Calculated properties

DFT (r2SCAN) predicts that a neutral Ru-on-Ti antisite in TiRuIrSn [I-4m2] (32-atom cell) has a mean outward relaxation of the nearest neighbours around the defect of -0.020 Å and a maximum host-atom displacement Δr_max of 0.171 Å.

DFT (PBEsol) gives platinum replacing tantalum in Ta2Si [I4/mcm] (1 in 16) a density of states within about 0.4 eV of the Fermi energy of 0.569 states/eV per atom.

PBEsol+DMFT predicts that La substituting for Sc in ScMn2Ga4 [I4/mmm] (1 in 4) has a largest long-lived d-shell local moment in the paramagnetic state of 2.224 Bohr magnetons and a largest instantaneous d-shell magnetic moment of 2.821 Bohr magnetons.

DFT (r2SCAN) predicts that Zn6Pt5Rh [P2/m] has a density of states within about 0.4 eV of the Fermi energy of 0.266 states/eV per atom.

HSE12s predicts that the (100) ZnCuMg4 surface [I422] (16.4 Å film) has a calculated bandgap of 0.0 eV.

hybrid DFT (HSE06) predicts that a neutral selenium monovacancy (site 3 of 3) in Pb4MgSe5 [C2/m] (30-atom cell, from the pure elements) has an energy of formation of 2.6 eV.

PET-OMat-S (machine-learned potential) predicts that a neutral barium monovacancy (10-fold site) in Ba2As [Pnma] (24-atom cell, As-rich) has an energy of formation of -1.4 eV.

hybrid DFT (HSE06) predicts that YRu2Ge2 [I4/mmm] has a density of states within about 0.2 eV of the Fermi energy of 0.358 states/eV per atom.

hybrid DFT (HSE06) gives Rb2AsP2 [Fmmm] a cell parameter a of 9.227 Å, a unit-cell parameter b of 9.866 Å and a cell length c of 14.88 Å.

PET-OMat-S (machine-learned potential) gives bismuth replacing tellurium (site 2 of 3) in ordered CdSe0.25Te0.75 [Pc] (1 in 12) a ΔE_sub of 1.7 eV.

DFT-LDA gives the (100) ordered Ga0.2Al0.8As surface [I-4m2] (4.0 Å film) an EA of 3.8 eV.

PET-MAD-S 1.6 (machine-learned potential) gives Mg6Se2STe3 [P31m] a shear sound speed (polycrystalline) of 2.104 km s⁻¹ and a Debye temperature derived from elastic moduli of 228.5 K.

DFT-LDA predicts that Al3GaP2As2 [P3m1] (remark: doubtful: it includes the strain energy of another functional's geometry) has a formation energy from the elements of -0.5 eV/atom.

hybrid DFT (HSE06) gives the (10-10) surface of HfPdSi [P-62m] (13.2 Å film) a density of states within about 0.2 eV of the Fermi energy of 0.226 states/eV per atom.

hybrid DFT (HSE06) predicts that GaMn8Ge3 [Amm2] has a density of states within about 0.4 eV of the Fermi energy of 0.383 states/eV per atom, a spin polarisation in the vicinity of the Fermi level of -29.59 % and a largest local spin magnetic moment μ_spin of 4.251 Bohr magnetons.

HSE06+D3(BJ) gives InSbSSe2 [P3m1] an effective mass of electrons of 0.17 m_0.